A C atom (bonded to 2 H, C and S) of intact adsorbed BuSH on clean RuAl(110) (coverage 1.00 per nm²) was studied in r²SCAN ΔSCF on r²SCAN+rVV10 geometries (remark: not checked against measurements; at best metastable, as a reacted form is lower), where its core-level C 1s binding-energy shift (relative to C bonded to 2 H, C and S in gaseous BuSH, after adding the adsorbate-free surface's work function) equals -1.55 eV, its initial-state part of the C 1s shift (relative to C bonded to 2 H, C and S in gaseous BuSH, after adding the adsorbate-free surface's work function) equals 1.19 eV and its final-state (screening) part of the C 1s shift (relative to C bonded to 2 H, C and S in gaseous BuSH, after adding the adsorbate-free surface's work function) equals -2.74 eV.
An O atom (bonded to 1 In and 3 Zn; 3.05 Å from the defect) at an O vacancy holding one H (charge -1; as H on metal; the missing O was bonded to 2 In, 1 Ga and 1 Zn; nearest metals Ga at 2.0 Å, In at 2.2 Å, In at 2.2 Å, Zn at 2.3 Å and In at 3.4 Å) in non-crystalline In–Ga–Zn oxide with [In]:[Ga]:[Zn] = 5:1:3 was studied in LAK on r²SCAN geometries (remark: such values missed their lab check; a learned potential made the glass; it may ionize in a larger cell; metals trap two of the electrons, and in HSE06 such forms are almost never as stable as charge +1), where its ¹⁷O quadrupole coupling constant (C_Q) equals 5.14 MHz.